{"formula": "ReSeTe", "case": "As_Se (site 1 of 2) in a sheet, 1/12 substitution", "xc": "SCAN+rVV10", "remark": "doubtful: it includes the strain energy of another functional's geometry", "substitution energy E_sub [eV]": 0.9}
{"formula": "V4Rh5", "sg": "I4/mmm, #139", "xc": "PET-OMat-S (machine-learned potential)", "lowest zone-centre optic mode frequency (negative when imaginary) [1/cm]": 61.12}
{"formula": "BaBi2O4", "sg": "C2/m, #12", "case": "nanosheet, layer count 1", "xc": "HISS+SOC", "electron affinity χ [eV]": 1.3}
{"formula": "Sc2SbSe", "sg": "P-6m2", "case": "(11-20) surface, 9.8 Å film", "xc": "mBEEF", "computed bandgap energy [eV]": 0.0}
{"formula": "Y2VO5", "sg": "C2/c, #15", "xc": "r2SCAN+rVV10", "maximum spin magnetic moment on a single atom [μ_B]": 0.750}
{"formula": "La2Pd5P2", "sg": "P4/mmm, #123", "case": "Se_P, 1/8 substitution", "xc": "r2SCAN+SOC", "electronic DOS in a window of about ±0.4 eV centered on the Fermi energy [states/eV per atom]": 0.306}
{"formula": "Hf2ZrTiTe8", "case": "neutral V_Te (next to 2 Hf and 1 Ti) in a sheet, 36-atom host supercell", "xc": "r²SCAN", "work function φ [eV]": 4.7}
{"formula": "In3Te4", "sg": "R-3m, #166", "case": "As_In (site 1 of 2), 1/12 substitution", "xc": "rVV10", "electronic DOS in a window of about ±0.4 eV centered on the Fermi energy [states/eV per atom]": 0.350}
{"formula": "Ta2VC2", "sg": "R-3m, #166", "xc": "HSE06", "electronic DOS in a window of about ±0.2 eV centered on the Fermi energy [states/eV per atom]": 0.272}
{"formula": "Ta3WRu2", "sg": "Imma, #74", "case": "(001) surface plane, 13.4 Å slab", "xc": "r²SCAN", "surface energy [J/m2]": 3.0}
{"formula": "Ru2Al3", "sg": "I4/mmm, #139", "xc": "r²SCAN", "lattice parameter a [Å]": 3.075, "unit-cell edge length c [Å]": 14.28, "calculated density [g/cm³]": 6.959, "mean nearest-neighbour distance [Å]": 2.541, "minimum distance between any two atoms [Å]": 2.515}
{"formula": "Ge2Si", "sg": "P21, #4", "xc": "HSE06", "formation enthalpy [eV per atom]": 0.2}
{"formula": "infinite-layer barium cuprate", "xc": "r²SCAN", "electronic DOS in a window of about ±0.4 eV centered on the Fermi energy [states/eV per atom]": 0.201, "shear modulus (VRH average) [GPa]": 61.61, "Hill-averaged Young's modulus [GPa]": 156.1, "c11 [GPa]": 204.5, "c12 [GPa]": 100.4, "c13 [GPa]": 57.06}
{"formula": "cubic barium zirconate", "case": "Gd_Ba, x_Gd = 25%", "xc": "PBEsol", "lattice parameter a [Å]": 4.143, "doped-site bond distance d_avg, averaged over the 12 nearest neighbours [Å]": 2.815, "volume change per atom [%]": -2.685}
{"formula": "Hf2RuZn", "sg": "P4/mmm, #123", "case": "(110) surface plane, 13.6 Å slab", "xc": "rMS-RPBEl", "remark": "doubtful: it includes the strain energy of another functional's geometry", "surface energy [J/m2]": 1.8}
{"formula": "TiPtSe4", "case": "In substituting for Ti in a sheet, 1 in 6", "xc": "r²SCAN", "substitution energy E_sub [eV]": 3.0}
{"formula": "Zr2VPdN", "sg": "P4/mmm, #123", "case": "C_N, 1/6 substitution", "xc": "r2SCAN+D3(BJ)-ATM", "remark": "doubtful: the cells may be in different spin or electronic states, so their differences needn't come from the stated change", "substitution energy E_sub [eV]": 1.2}
{"formula": "AlCu", "sg": "P21/m, #11", "case": "(010) surface plane, 11.9 Å slab", "xc": "PBEsol", "electronic DOS in a window of about ±0.2 eV centered on the Fermi energy [states/eV per atom]": 0.327}
{"formula": "NaAg2Cl3", "sg": "I4/mmm", "case": "(100) surface, 7.8 Å film", "xc": "HSE06", "IP [eV]": 6.4}
{"formula": "Mg4STe3", "sg": "Pmm2, #25", "case": "neutral V_Te (site 1 of 2), relative to the pure elements, supercell of 32 atoms", "xc": "r²SCAN", "formation energy [eV]": 3.9}
{"formula": "ScTiPd6", "sg": "P4/mmm, #123", "xc": "r2SCAN+rVV10", "remark": "doubtful", "electronic DOS in a window of about ±0.4 eV centered on the Fermi energy [states/eV per atom]": 0.531}
{"formula": "Ca3Cu7Zn2", "sg": "R-3m, #166", "xc": "PBEsol", "V/N [Å3/atom]": 16}
{"formula": "CaPb3Mo2O10", "sg": "Pmm2", "xc": "r2SCAN+rVV10", "V/N [Å3/atom]": 18}
{"formula": "Cd2SnSiP4", "sg": "I-4", "case": "(100) surface, 8.6 Å film", "xc": "LDA", "IP [eV]": 5.2}
{"formula": "Au2Cu13", "sg": "P-1, #2", "case": "Hg_Au, 1/4 substitution", "xc": "LDA", "electronic DOS in a window of about ±0.4 eV centered on the Fermi energy [states/eV per atom]": 0.286}
{"formula": "Nb2V3Mo2", "sg": "R-3m, #166", "case": "(0001) surface plane, 6.2 Å slab", "xc": "PBEsol", "work function φ [eV]": 3.9}
{"formula": "WVS2Se2", "sg": "P3m1, #156", "case": "neutral Vac_S (site 3 of 4), 36-atom host supercell", "xc": "r2SCAN+D3(BJ)", "electronic DOS in a window of about ±0.4 eV centered on the Fermi energy [states/eV per atom]": 0.214, "DOS spin polarization near E_F [%]": 3.49, "total spin moment m_s of the cell [μ_B]": 7.907, "maximum spin magnetic moment on a single atom [μ_B]": 1.640}
{"formula": "Hf4ZrS8Te2", "sg": "P3m1, #156", "xc": "r²SCAN", "electronic DOS in a window of about ±0.4 eV centered on the Fermi energy [states/eV per atom]": 0.207}
{"formula": "PtSe4", "case": "nanosheet", "xc": "r²SCAN", "lattice parameter a [Å]": 4.994, "unit-cell parameter b [Å]": 6.984, "distance between the outermost atomic planes [Å]": 3.814}
{"formula": "Sr2RuCoO6", "sg": "C2/m, #12", "case": "neutral V_Co, 40-atom host supercell", "xc": "HSE06", "total spin moment m_s of the cell [μ_B]": 21, "maximum spin magnetic moment on a single atom [μ_B]": 3.173}
{"formula": "La6RhCo", "sg": "R-3, #148", "xc": "r²SCAN", "electronic DOS in a window of about ±0.4 eV centered on the Fermi energy [states/eV per atom]": 1.115}
{"formula": "Zn2SSe", "sg": "Pmm2", "case": "Te substituting for S (site 1 of 3), 1 in 6", "xc": "LDA", "computed largest spacing between adjacent energy levels near the Fermi level [eV]": 1.466, "computed E_LUMO − E_HOMO [eV]": 1.466}